Q: What does Boltzmann equation in r2SCAN give for K2MgSn in P21/m (temperature: 300)?
A: The κl,avg (300 K, phonon BTE, r2SCAN) is 0.92 W/m·K, the lattice contribution to the thermal conductivity along the least conducting axis at 300 K, calculated by solving the BTE with the r²SCAN functional is 0.56 W/m·K, the κph anisotropy ratio (max/min, 300 K, r2SCAN-BTE) is 2.74, the mean phonon Γ/ω at 300 K (r2SCAN BTE) is 4.90 % and the r2SCAN BTE coherent share of κ_lat at 300 K is 15.00 %.

Q: What does Boltzmann equation in r2SCAN+rVV10 give for MgHgTe2 in R3m (temperature: 300)?
A: The κl,avg (300 K, phonon BTE, r2SCAN) is 1.52 W/m·K, the lattice contribution to the thermal conductivity along the least conducting axis at 300 K, calculated by solving the BTE with the r²SCAN functional is 1.04 W/m·K, the κph anisotropy ratio (max/min, 300 K, r2SCAN-BTE) is 1.69, the mean phonon Γ/ω at 300 K (r2SCAN BTE) is 5.91 % and the r2SCAN BTE coherent share of κ_lat at 300 K is 4.79 %.

Q: What does Boltzmann equation in r2SCAN+rVV10 give for rock-salt SrSe (temperature: 300)?
A: The κl,avg (300 K, phonon BTE, r2SCAN) is 17.72 W/m·K, the lattice contribution to the thermal conductivity along the least conducting axis at 300 K, calculated by solving the BTE with the r²SCAN functional is 17.72 W/m·K, the κph anisotropy ratio (max/min, 300 K, r2SCAN-BTE) is 1.00, the mean phonon Γ/ω at 300 K (r2SCAN BTE) is 0.66 % and the r2SCAN BTE coherent share of κ_lat at 300 K is 0.48 %.

Task: estimate the Boltzmann equation in r2SCAN result for Zr3Au4Sn4 in I-42m (temperature: 300).
Answer: κl,avg (300 K, phonon BTE, r2SCAN) 6.41 W/m·K, lattice contribution to the thermal conductivity along the least conducting axis at 300 K, calculated by solving the BTE with the r²SCAN functional 6.16 W/m·K, κph anisotropy ratio (max/min, 300 K, r2SCAN-BTE) 1.06, mean phonon Γ/ω at 300 K (r2SCAN BTE) 0.68 % and r2SCAN BTE coherent share of κ_lat at 300 K 1.54 %

Q: What does Boltzmann equation in r2SCAN+rVV10 give for NaTaTe2 in P6_3/mmc (temperature: 300)?
A: The κl,avg (300 K, phonon BTE, r2SCAN) is 3.70 W/m·K, the lattice contribution to the thermal conductivity along the least conducting axis at 300 K, calculated by solving the BTE with the r²SCAN functional is 2.14 W/m·K, the κph anisotropy ratio (max/min, 300 K, r2SCAN-BTE) is 2.09, the mean phonon Γ/ω at 300 K (r2SCAN BTE) is 1.50 % and the r2SCAN BTE coherent share of κ_lat at 300 K is 4.00 %.

Task: estimate the Boltzmann equation in r2SCAN result for Sr2LaW2N6 in I4/mmm (temperature: 300) (remark: without scattering by electrons; metallic, and in good metals electrons carry most of the heat; the lattice part leaves out scattering by electrons, so may be too high).
Answer: κl,avg (300 K, phonon BTE, r2SCAN) 11.21 W/m·K, lattice contribution to the thermal conductivity along the least conducting axis at 300 K, calculated by solving the BTE with the r²SCAN functional 5.96 W/m·K and κph anisotropy ratio (max/min, 300 K, r2SCAN-BTE) 2.32

Task: estimate the Boltzmann equation in r2SCAN result for Bi2O3 in Pbcn (temperature: 300).
Answer: κl,avg (300 K, phonon BTE, r2SCAN) 2.55 W/m·K, lattice contribution to the thermal conductivity along the least conducting axis at 300 K, calculated by solving the BTE with the r²SCAN functional 1.40 W/m·K, κph anisotropy ratio (max/min, 300 K, r2SCAN-BTE) 2.33, mean phonon Γ/ω at 300 K (r2SCAN BTE) 3.51 % and r2SCAN BTE coherent share of κ_lat at 300 K 12.72 %